formula	space group	case	method	remark	result
4H-SiC	P63mc	O on C's site next to Si on C's site, in its lowest form at each charge	r²SCAN	not checked against measurements	relaxation volume (charge +2, Fermi level at the valence band top) 15.4 Å³; relaxation volume (charge +2, Fermi level at the conduction band bottom) 16.2 Å³; slope of the formation energy with tensile biaxial strain in the (001) plane (charge +2, Fermi level at the valence band top) -518 meV/%; slope of the formation energy with tensile strain under uniaxial stress along [100] (charge +2, Fermi level at the valence band top, minimum over orientations) -231 meV/%; slope of the formation energy with tensile strain under uniaxial stress along [100] (charge +2, Fermi level at the valence band top, maximum over orientations) -160 meV/%
C-type yttrium oxide	-	Fe interstitial defect, ground-state configuration along the migration path	HSE06	a rival form or path lies close; not checked against measurements	relaxation volume (charge 0) 7.3 Å³
α-quartz silica	-	As atom occupying a Si lattice site adjacent to a S atom occupying an O lattice site, charge-state-specific ground-state geometry	DD-r2SCAN	not checked against measurements	relaxation volume (charge -1, Fermi level at the valence band top) 33.6 Å³; relaxation volume (charge -1, Fermi level at the conduction band bottom) 12.9 Å³; slope of the formation energy with tensile biaxial strain in the (001) plane (charge -1, Fermi level at the valence band top) -154 meV/%; slope of the formation energy with tensile strain under uniaxial stress along [100] (charge -1, Fermi level at the valence band top, minimum over orientations) -109 meV/%; slope of the formation energy with tensile strain under uniaxial stress along [100] (charge -1, Fermi level at the valence band top, maximum over orientations) -22 meV/%
wurtzite gallium nitride	P63mc, no. 186	B atom occupying a Ga lattice site adjacent to a Be atom occupying a Ga lattice site, charge-state-specific ground-state geometry	DD-r2SCAN	the pair may not be bound; not checked against measurements	relaxation volume (charge -1, Fermi level at the valence band top) -19.2 Å³; relaxation volume (charge -1, Fermi level at the conduction band bottom) -25.2 Å³; slope of the formation energy with tensile biaxial strain in the (001) plane (charge -1, Fermi level at the valence band top) 427 meV/%; slope of the formation energy with tensile strain under uniaxial stress along [100] (charge -1, Fermi level at the valence band top, minimum over orientations) 137 meV/%; slope of the formation energy with tensile strain under uniaxial stress along [100] (charge -1, Fermi level at the valence band top, maximum over orientations) 147 meV/%
fluorite calcium fluoride	-	Na atom occupying a Ca lattice site adjacent to a Na atom occupying a Ca lattice site, charge-state-specific ground-state geometry	HSE06	the spin is unsure; not checked against measurements	relaxation volume (charge +1, Fermi level at the valence band top) 8.6 Å³; relaxation volume (charge +1, Fermi level at the conduction band bottom) 20.8 Å³
zinc-blende GaSb	F-43m	Te on Sb's site next to Zn on Ga's site, in its lowest form at each charge	DD-r2SCAN	not checked against measurements	relaxation volume (charge 0) 1.4 Å³; slope of the formation energy with tensile biaxial strain in the (001) plane (charge 0) -5 meV/%; slope of the formation energy with tensile strain under uniaxial stress along [110] (charge 0, minimum over orientations) -4 meV/%; slope of the formation energy with tensile strain under uniaxial stress along [110] (charge 0, maximum over orientations) -1 meV/%
zircon-type ZrSiO4	-	H interstitial defect, ground-state configuration along the migration path	r²SCAN	not checked against measurements	relaxation volume (charge -1, Fermi level at the valence band top) 2.9 Å³; relaxation volume (charge -1, Fermi level at the conduction band bottom) -1.5 Å³
zinc-blende GaP	F-43m	Sn on P's site, in its lowest form at each charge	r²SCAN	the spin is unsure; not checked against measurements	relaxation volume (charge +1, Fermi level at the valence band top) 16.4 Å³; relaxation volume (charge +1, Fermi level at the conduction band bottom) 13.3 Å³; slope of the formation energy with tensile biaxial strain in the (001) plane (charge +1, Fermi level at the valence band top) -103 meV/%; slope of the formation energy with tensile strain under uniaxial stress along [110] (charge +1, Fermi level at the valence band top, minimum over orientations) -74 meV/%; slope of the formation energy with tensile strain under uniaxial stress along [110] (charge +1, Fermi level at the valence band top, maximum over orientations) -28 meV/%
ferroelectric orthorhombic hafnium oxide	-	N atom occupying an O lattice site adjacent to a Ta atom occupying a Hf lattice site, charge-state-specific ground-state geometry	HSE06	not checked against measurements	relaxation volume (charge 0) -1.7 Å³; slope of the formation energy with tensile biaxial strain in the (001) plane (charge 0) 39 meV/%; slope of the formation energy with tensile strain under uniaxial stress along [100] (charge 0) 7 meV/%
rutile germanium dioxide	P42/mnm, no. 136	S atom occupying an O lattice site adjacent to an O vacancy defect, ground-state configuration along the migration path	r²SCAN	a rival form or path lies close; not checked against measurements	relaxation volume (charge 0) 9.0 Å³
cubic Sc2O3	Ia-3	Al on Sc's site next to N on O's site, in its lowest form at each charge	HSE06	not checked against measurements	relaxation volume (charge +2, Fermi level at the valence band top) -0.3 Å³; relaxation volume (charge +2, Fermi level at the conduction band bottom) 2.3 Å³
bixbyite indium oxide	Ia-3, no. 206	Mg atom occupying an In lattice site adjacent to an In vacancy defect, charge-state-specific ground-state geometry	r²SCAN	not checked against measurements	relaxation volume (charge -1, Fermi level at the valence band top) -2.8 Å³; relaxation volume (charge -1, Fermi level at the conduction band bottom) -8.2 Å³
beta-gallium oxide	-	In atom occupying a Ga lattice site adjacent to a Ga interstitial, charge-state-specific ground-state geometry	r²SCAN	not checked against measurements	relaxation volume (charge +3, Fermi level at the valence band top) 18.8 Å³; relaxation volume (charge +3, Fermi level at the conduction band bottom) 40.4 Å³; slope of the formation energy with tensile biaxial strain in the (001) plane (charge +3, Fermi level at the valence band top) -177 meV/%; slope of the formation energy with tensile strain under uniaxial stress along [100] (charge +3, Fermi level at the valence band top) -71 meV/%
germanium-I	-	Re at a substitutional site, charge-state-specific ground-state geometry	DD-r2SCAN	-	relaxation volume (charge -1, Fermi level at the valence band top) -0.1 Å³; relaxation volume (charge -1, Fermi level at the conduction band bottom) -7.9 Å³; slope of the formation energy with tensile biaxial strain in the (001) plane (charge -1, Fermi level at the valence band top) 1 meV/%; slope of the formation energy with tensile strain under uniaxial stress along [110] (charge -1, Fermi level at the valence band top) 0 meV/%
HfZrO4	Pc	Y on Hf's site next to Y on Zr's site, an ordered alloy, in its lowest form at each charge	DD-r2SCAN	not checked against measurements	relaxation volume (charge 0) 17.7 Å³; slope of the formation energy with tensile biaxial strain in the (001) plane (charge 0) -275 meV/%; slope of the formation energy with tensile strain under uniaxial stress along [100] (charge 0) -15 meV/%
α-alumina	-	C atom occupying an O lattice site adjacent to a F atom occupying an O lattice site, charge-state-specific ground-state geometry	DD-r2SCAN	not checked against measurements	relaxation volume (charge 0) 7.5 Å³
sphalerite (zinc sulfide)	-	Mg interstitial defect, ground-state configuration along the migration path	PBEsol	a rival form or path lies close; not checked against measurements	relaxation volume (charge +2, Fermi level at the valence band top) 25.9 Å³; relaxation volume (charge +2, Fermi level at the conduction band bottom) 43.4 Å³
tetragonal tungsten disilicide (WSi2)	I4/mmm, no. 139	He bound to the Si vacancy, He with 9 Si and 5 W neighbors	r²SCAN	rough, from a coarse k-mesh	relaxation volume 1.4 Å³
zinc-blende cadmium telluride	F-43m, no. 216	O interstitial defect, ground-state configuration along the migration path	r²SCAN	a rival form or path lies close; not checked against measurements	relaxation volume (charge 0) 14.1 Å³
zinc-blende boron arsenide	-	Ti interstitial defect, ground-state configuration along the migration path	PBEsol	not checked against measurements	relaxation volume (charge +1, Fermi level at the valence band top) 16.3 Å³; relaxation volume (charge +1, Fermi level at the conduction band bottom) 15.1 Å³
wurtzite aluminum nitride	-	Ge atom occupying an Al lattice site adjacent to a Zn atom occupying an Al lattice site, charge-state-specific ground-state geometry	HSE06	not checked against measurements	relaxation volume (charge 0) 4.3 Å³; slope of the formation energy with tensile biaxial strain in the (001) plane (charge 0) -66 meV/%; slope of the formation energy with tensile strain under uniaxial stress along [100] (charge 0, minimum over orientations) -27 meV/%; slope of the formation energy with tensile strain under uniaxial stress along [100] (charge 0, maximum over orientations) -21 meV/%
hafnon (hafnium silicate)	-	La atom occupying a Hf lattice site adjacent to an Y atom occupying a Hf lattice site, charge-state-specific ground-state geometry	HSEsol	not checked against measurements	relaxation volume (charge -1, Fermi level at the valence band top) 25.3 Å³; relaxation volume (charge -1, Fermi level at the conduction band bottom) 21.7 Å³
diamond cubic silicon	Fd-3m, no. 227	Pt at a substitutional site adjacent to Zn at a substitutional site, charge-state-specific ground-state geometry	DD-r2SCAN	-	relaxation volume (charge 0) -2.0 Å³; slope of the formation energy with tensile biaxial strain in the (001) plane (charge 0) 15 meV/%; slope of the formation energy with tensile strain under uniaxial stress along [110] (charge 0, minimum over orientations) -10 meV/%; slope of the formation energy with tensile strain under uniaxial stress along [110] (charge 0, maximum over orientations) 24 meV/%
orthorhombic molybdenum mononitride (MoN)	Pnma, no. 62	Br interstitial defect, minimum-energy configuration, Br_N plus kicked-out N, Br coordination 6 Mo + 8 N, off-lattice host N	r²SCAN	rough, from a coarse k-mesh	relaxation volume 23.7 Å³
hexagonal lanthanum oxide	P-3m1, no. 164	Y atom occupying a La lattice site adjacent to an Y atom occupying a La lattice site, charge-state-specific ground-state geometry	DD-r2SCAN	not checked against measurements	relaxation volume (charge -1, Fermi level at the valence band top) -11.8 Å³; relaxation volume (charge -1, Fermi level at the conduction band bottom) -12.3 Å³
wurtzite beryllium oxide	-	Mo interstitial defect, ground-state configuration along the migration path	PBEsol	not checked against measurements	relaxation volume (charge +2, Fermi level at the valence band top) 23.5 Å³; relaxation volume (charge +2, Fermi level at the conduction band bottom) 38.9 Å³
CuAu-I ordered InGaAs2	P-4m2	Te on As's site next to Zn on Ga's site, an ordered alloy, in its lowest form at each charge	DD-r2SCAN	not checked against measurements	relaxation volume (charge 0) 12.0 Å³; slope of the formation energy with tensile biaxial strain in the (001) plane (charge 0) -59 meV/%; slope of the formation energy with tensile strain under uniaxial stress along [100] of the tetragonal cell (charge 0, minimum over orientations) -35 meV/%; slope of the formation energy with tensile strain under uniaxial stress along [100] of the tetragonal cell (charge 0, maximum over orientations) -23 meV/%
cubic purple plague (AuAl2)	Fm-3m, no. 225	He bound to the Au vacancy, He with 8 Al and 5 Au neighbors	r²SCAN	rough, from a coarse k-mesh	relaxation volume -5.3 Å³
zinc-blende indium phosphide	-	Be atom occupying an In lattice site adjacent to a P-on-In antisite, charge-state-specific ground-state geometry	DD-r2SCAN	-	relaxation volume (charge 0) -35.4 Å³; slope of the formation energy with tensile biaxial strain in the (001) plane (charge 0, minimum over orientations) 136 meV/%; slope of the formation energy with tensile biaxial strain in the (001) plane (charge 0, maximum over orientations) 146 meV/%; slope of the formation energy with tensile strain under uniaxial stress along [110] (charge 0, minimum over orientations) 31 meV/%; slope of the formation energy with tensile strain under uniaxial stress along [110] (charge 0, maximum over orientations) 104 meV/%
cubic diamond (carbon)	-	Mo interstitial defect, ground-state configuration along the migration path	HSE06	the same calculation in r2SCAN missed its lab check	relaxation volume (charge 0) 22.3 Å³
CoSi	P213	interstitial He, another low site, He next to 3 Si and 4 Co, 1.66 Å from the nearest ideal Si site	r²SCAN	rough, from a coarse k-mesh	relaxation volume 7.8 Å³
zinc-blende gallium arsenide	-	Pt interstitial defect, charge-state-specific ground-state geometry	r²SCAN	-	relaxation volume (charge +1, Fermi level at the valence band top) 21.0 Å³; relaxation volume (charge +1, Fermi level at the conduction band bottom) 38.7 Å³; slope of the formation energy with tensile biaxial strain in the (001) plane (charge +1, Fermi level at the valence band top, minimum over orientations) -136 meV/%; slope of the formation energy with tensile biaxial strain in the (001) plane (charge +1, Fermi level at the valence band top, maximum over orientations) -80 meV/%; slope of the formation energy with tensile strain under uniaxial stress along [110] (charge +1, Fermi level at the valence band top, minimum over orientations) -80 meV/%; slope of the formation energy with tensile strain under uniaxial stress along [110] (charge +1, Fermi level at the valence band top, maximum over orientations) -30 meV/%